Computed values

- Y2Sc (R3m): r2SCAN meta-GGA g(EF) 0.83 per eV per atom
- Ni4Cu (Immm): r2SCAN meta-GGA σ_abs/V for a small spherical nanoparticle in water at λ = 400–700 nm 16 μm²/μm³, σ_abs/V for a small spherical nanoparticle in water at λ = 700–1350 nm 3.4 μm²/μm³
- MgZr5Ru6 (Immm): r2SCAN meta-GGA zirconium 4d occupation number per atom 2.9, DOS-weighted average of E − EF over occupied Zr 4d states -2.56 eV, ruthenium 4d occupation number per atom 7.5, DOS-weighted average of E − EF over occupied Ru 4d states -2.23 eV
- La2In3Ge3 (Pmmm): r2SCAN meta-GGA σ_abs/V for a small spherical nanoparticle in water at λ = 400–700 nm 15 μm²/μm³, σ_abs/V for a small spherical nanoparticle in water at λ = 700–1350 nm 3.1 μm²/μm³
- CaBe2Ge2-type NdNi2As2: r2SCAN meta-GGA ε″ (interband, 0.5 eV) 58, ε″ (interband, 0.75 eV) 50, ε″ (interband, 1 eV) 32, ε″ (interband, 1.25 eV) 21, ε″ (interband, 1.5 eV) 16, ε″ (interband, 2 eV) 17
- ScAu8 (I4/mmm): r2SCAN meta-GGA average Bader volume of Sc 10.0 Å³, average Bader volume of Au 18.8 Å³
- BaIn2Te4 (I4/m): r2SCAN+rVV10 average Bader volume of Ba 33.3 Å³, average Bader volume of In 22.3 Å³, average Bader volume of Te 46.4 Å³
- chalcopyrite copper indium sulfide: r2SCAN meta-GGA sulfur 3p band centre (filled states only, valence band top at zero) -4.08 eV
- Sc6IrIn5 (Immm): r2SCAN meta-GGA C44 56.3 GPa, C55 44.3 GPa, C66 59.3 GPa
- Li2MgMnBr6 (R3): HSE06 hybrid DFT computed minimum vertical gap between the valence and conduction bands 4.84 eV
- In4SnBi (Pmmn): r2SCAN meta-GGA intraband plasma frequency 6.32 eV, root-mean-square Fermi velocity 9.81 ×10⁵ m/s, ρ0λ product 12.9 ×10⁻¹⁶ Ω m², lowest free-carrier plasma energy 6.06 eV, ħω_p (max) 6.62 eV, product of resistivity and electron mean free path along the most favourable axis 12.3 ×10⁻¹⁶ Ω m²
- NiPtSe4 (P2/m): r2SCAN+rVV10 C44 60.1 GPa, C55 17.3 GPa, C66 21.3 GPa, C15 1.0 GPa, C25 14.0 GPa, C35 -14.2 GPa
- CrNi12Zn3 (P4/mmm): r2SCAN meta-GGA fractional change in magnetic moment per fractional change in volume 1.54, modulus of hydrostatic compression 193 GPa
- Li4YOsO6 (C2): r2SCAN meta-GGA electron band mass 8.40 m_e
- La2IrSi3 (P6/mmm): r2SCAN meta-GGA D(EF) with spin-orbit interaction 0.33 per eV per atom, cohesive energy with SOC 5.66 eV/atom
- Hf2AgC (Cmcm): r2SCAN meta-GGA intraband plasma frequency 3.09 eV, root-mean-square Fermi velocity 3.46 ×10⁵ m/s, ρ0λ product 20.0 ×10⁻¹⁶ Ω m², lowest free-carrier plasma energy 2.34 eV, ħω_p (max) 3.59 eV, product of resistivity and electron mean free path along the most favourable axis 16.4 ×10⁻¹⁶ Ω m²
- La2Pt3AlGe4 (P-4m2): r2SCAN meta-GGA ε″ (interband, 3 eV) 15, ε″ (interband, 5 eV) 8.3
- MgBeTe2 (P-4m2): r2SCAN+rVV10 computed minimum vertical gap between the valence and conduction bands 2.56 eV, computed SOC-corrected band gap 2.29 eV
- Pb3Mn3(TeO6)(PO4)2 (P321): r2SCAN+U main component Vzz of the EFG tensor at Pb -36.0 ×10²¹ V/m², asymmetry parameter η of the Pb EFG tensor 0.30, main component Vzz of the EFG tensor at Mn 5.03 ×10²¹ V/m², asymmetry parameter η of the Mn EFG tensor 0.74, Mn quadrupolar coupling constant CQ (absolute value) 40.1 MHz, highest NQR transition frequency for Mn 11.1 MHz
- Ca6Mg5Al (Immm): r2SCAN meta-GGA reflection dip wavelength λ_dip 620 nm, reflectivity at the dip wavelength 58 %
- CsLiSeCl6 (P312): r2SCAN+rVV10 in-plane (ab) hole effective mass 13 m_e, effective mass of holes in the c direction 16 m_e
- Ta3Mn (Immm): r2SCAN meta-GGA tantalum 5d occupation number per atom 4.0, DOS-weighted average of E − EF over occupied Ta 5d states -2.22 eV, manganese 3d occupation number per atom 5.9, DOS-weighted average of E − EF over occupied Mn 3d states -1.65 eV
- BaNiZn3 (Pm-3m): r2SCAN meta-GGA ΔHf -0.20 eV/atom
- Ag2FeF6 (C2/m): r2SCAN+U magnetic moment 0.44 μB/atom
- TlHoF6 (R-3): r2SCAN meta-GGA volume per atom 19.0 Å³/atom
- Ti4CoCu (P4/mmm): r2SCAN meta-GGA C11 243 GPa, C12 68.5 GPa, C13 108 GPa, C33 183 GPa, C44 87.0 GPa, C66 58.6 GPa
- CaPt2Zn2 (I4/mmm): r2SCAN meta-GGA mean Bader charge on calcium atoms 1.47 e, mean Bader charge on platinum atoms -1.06 e, mean Bader charge on zinc atoms 0.33 e
- Be(NO3)2·4H2O (I-42d): r2SCAN+rVV10 incompressibility 26 GPa
- Mg2CoRuSb2 (Ibam): r2SCAN meta-GGA magnetic moment 0.00 μB/atom
- ZrNiCu4 (F-43m): r2SCAN meta-GGA incompressibility 165 GPa
- Ni4Sb3Se5 (R3): r2SCAN meta-GGA color coordinate L* 78, a* (CIELAB colour) 1, yellowness (b*) -1, CIELAB chroma C* 2
- Sr2Pb2YCu3O8 (Pmna): r2SCAN meta-GGA TN 229 K, T_MFA 390 K, Weiss constant θ -330 K, spin wave (SW) bandwidth WSW 452 meV, fastest spin-wave speed 140 km/s, slowest magnon speed 3.9 km/s